DFT results

With DFT (LDA), we obtain for Hf3Zr2MnGaSb2 (Amm2, orthorhombic) (nonmagnetic calculation) (remark: doubtful: it includes the strain energy of another functional's geometry) an energy relative to the ferromagnetic start of 412.2 meV per Mn atom.
With DFT (LDA), we obtain for AuSnSb (F-43m, cubic) a density of states within about 0.2 eV of the Fermi level of 0.377 states/eV per atom and a mean Fermi velocity of 6.638 10⁵ m/s.
With SevenNet-l3i5 (machine-learned potential), we obtain for Ag2BiAsSe4 (Imma, orthorhombic) a formation energy of -0.16 eV per atom.
With r²SCAN+rVV10, we obtain for VSn3Se8 (P2/m, monoclinic) a volume of 24.9 Å³ per atom.
Calculations on Ba2HfBiO6 (C2/m) with DFT-PBEsol yield a volume of 15.5 Å³ per atom.
Calculations on NaCaLuH6 (P-6) with DFT-PBEsol yield a bulk modulus of 53 GPa.
Calculations on L10 iron palladium (P4/mmm, tetragonal) with DFT-PBEsol yield a lattice constant a of 2.663 Å, a lattice constant c of 3.711 Å, a density of 10.24 g/cm³ and a mean distance to the nearest neighbour of 2.644 Å. As measured, it has a = 2.73, c = 3.73 Å (L1_0, small primitive tetragonal cell).
With PET-MAD-S 1.6 (machine-learned potential), we obtain for ordered In0.4Al0.6As0.6Sb0.4 (Imm2, orthorhombic) a formation energy of -0.38 eV per atom.
Calculations on YVNO (P4/mmm) with PBEsol+DMFT yield a largest lasting moment of a d shell in the paramagnet of 2.831 μB and a largest instantaneous moment of a d shell of 2.934 μB.
Calculations on Lu8AsP3Sb4 (I4/mmm) with DFT (r2SCAN) yield a density of states within about 0.4 eV of the Fermi level of 0.102 states/eV per atom.
With DFT (r2SCAN), we obtain for Rh2NiAg3 (C2/m) a volume of 15.0 Å³ per atom.
With HSEsol, we obtain for Fe5Co6Ga (Cmmm, orthorhombic) (under +0.75% shear between [001] and [010]) a magnetic moment of 2.08 μB per atom.
With DFT (r2SCAN), we obtain for ZrTi2N3 (I4/mmm, tetragonal) (uniaxial strain ∥ [110]: -2.25%, transverse dimensions constant) a density of states within about 0.2 eV of the Fermi level of 0.370 states/eV per atom, an energy relative to the unstrained cell of 10.24 meV/atom and a uniaxial stress, positive in tension of -14.37 GPa.
Calculations on bcc iron (Im-3m, cubic) with LDA+SOC yield a magnetic moment of 2.03 μB per atom. Experimentally, it has a saturation moment per atom of 2.22 μB (from saturation magnetisation).
With PBEsol+U, we obtain for Cs2NpBr6 (Fm-3m) (remark: not the ground state) a largest spin moment on one atom of 3.314 μB.
With rev-vdW-DF2, we obtain for PoSbBr (P3m1) (remark: doubtful: the gap is so narrow that the bands may be inverted) an electron effective mass of 0.08 electron masses.
With PET-OMat-S (machine-learned potential), we obtain for TiFe2Al (P4/mmm, tetragonal) (-2.25% biaxial strain parallel to (100)) a lowest optical phonon at the zone centre (negative if imaginary) of 198.6 cm⁻¹.
Calculations on LiPbCoH6 (P3m1, trigonal) with DFT-PBEsol yield an electron effective mass of 1.11 electron masses.
With DFT (r2SCAN), we obtain for FeCo4Pt6Rh (Pmm2, orthorhombic) a density of states within about 0.4 eV of the Fermi level of 0.812 states/eV per atom, a spin polarisation near the Fermi level of -47.34 % and a largest spin moment on one atom of 3.278 μB.
Calculations on C4H5NO4Se (P-1) (+0.8% uniaxial strain along [010]) with MACE-MPA-0+D3(BJ) (machine-learned potential) (remark: doubtful: a label or description may not fit the structure that was computed) yield an energy relative to the unstrained cell of 0.045 meV/atom and a uniaxial stress, positive in tension of 0.206 GPa.
Calculations on TeAsI (P21/m) (+1.2% biaxial strain in the (100) plane) with GW (G₀W₀@r²SCAN) yield a theoretical smallest direct gap of 1.433 eV.
With hybrid DFT (HSE06), we obtain for Y5Rh2O12 (C2/m, monoclinic) (4 GPa) a magnetic moment of 0.16 μB per atom.
Calculations on Si2CO6 (C222, orthorhombic) with MACE-MPA-0 (machine-learned potential) yield a volume of 11.8 Å³ per atom.
With PET-OMAD-S (machine-learned potential), we obtain for SnGe2C4Si (Aem2) an energy relative to the I-4 order of 4.157 meV/atom.